Simulation summary

Within r²SCAN, Ag3In2Sn3 [R-3m] is found to have a calculated band gap of 0.00 eV.
MnTiSb2 [P-3m1, no. 164] (spins up-up-down) was studied in HSE, where its calculated band gap equals 0.00 eV.
ramsdellite titanium dioxide [Pnma, no. 62] was studied in MGGAC, where its calculated band gap equals 3.20 eV. Experiment gives TiO2 (TiO2(B)) a band gap of 3.0 eV (n-type).
Within HSE06@PBE, lithium metasilicate [Cmc21, no. 36] is found to have a calculated band gap of 7.06 eV.
LaAu2Li2 [I4/mmm] (+0.8% biaxial strain in the (001) plane) was studied in HSE, where its calculated band gap equals 0.00 eV.
Within evGW@r²SCAN, cubic potassium hexafluoroaluminate (+2% biaxial strain in the (001) plane) is found to have a calculated band gap of 11.68 eV.
Within GW (G0W0 from HSE06), ZrSeHBr [R3m, no. 160] is found to have a calculated band gap of 2.97 eV.
Pd2Cu3In2 [C2/m] was studied in r²SCAN, where its calculated band gap equals 0.00 eV.